Calculated properties

magnesium molybdenum oxide Mg3MoO6 in R-3, no. 148 by r²SCAN → electronic permittivity 4.29, lowest optical vibration at Γ 108 cm⁻¹, highest vibration at Γ, with the longitudinal shift 829 cm⁻¹
Mg6SiO8 in Fm-3m, no. 225 by r2SCANh → electronic permittivity 2.81, lowest optical vibration at Γ 224 cm⁻¹, highest vibration at Γ, with the longitudinal shift 819 cm⁻¹
Ge2VO6 in C2/c by HSE06, on the structure from r2SCAN+U → electronic permittivity 3.76
potassium sodium niobium oxide K4NaNb5O15 in Pm, no. 6 by r2SCANh → electronic permittivity 4.58, lowest optical vibration at Γ -59 cm⁻¹, highest vibration at Γ, with the longitudinal shift 912 cm⁻¹